Compound, System, Method, Remark, "Hf 4f7/2 binding energy (referenced to the vacuum level of the adsorbate-free surface, calibrated to one measured line) [eV]"
"fluorinated monoclinic HfO2(001), with 7.6 bridging F per nm²", "surface Hf atom (bonded to 5 O and 2 F, and to O of the adsorbate; 1.4 Å below the adsorbate-free surface's top heavy atom) beside adsorbed atomic O, coverage 0.95 per nm²", r²SCAN ΔSCF on r²SCAN+rVV10 geometries, "its lab check passed, but had no case like this; one of several forms of this termination; the surface is metastable, as it has a lower form; its calibration, in a metal, may not carry over; less sure for a transition metal in a compound", 23.02